Computed values

compound & case & method & remark & passivation reaction energy referenced to Cl2 molecules, with the Fermi level at mid-gap of amorphous InGaZnO4 (negative = exothermic) [eV] & energy change on passivation from HCl, evolving 1/2 H2, with the Fermi level at midgap of amorphous InGaZnO4 (exothermic < 0) [eV] \\
\hline
oxygen-vacancy–chlorine complex near the interface of an amorphous SiO2 film on amorphous InGaZnO4 & 3.3 Å into the amorphous InGaZnO4 from interface 1 & r²SCAN & one site in one model; includes a wider rearrangement of the stack; a lower structure may be missing; not checked against measurements & 0.16 & 1.13 \\